We ran harmonic transition-state theory on RPBE//rev-vdW-DF2 on the elementary step CO$_2$* → CO* + O* on CO-precovered Mo(321) (9.0 CO/nm²) (surface cell area 1.11 nm²) (remark: the layer has a lower arrangement that the search missed; the barrier may be far too high, as the path may not begin at the reactant's lowest pose; the layer rearranges into a higher form than its reference, and a lower one may exist; the search may have missed a lower arrangement of the layer; any barrier to entering the layer is left out) and found that its decadic logarithm of the reactive sticking coefficient at 300 °C in the absence of blocking by the layer is -6.8.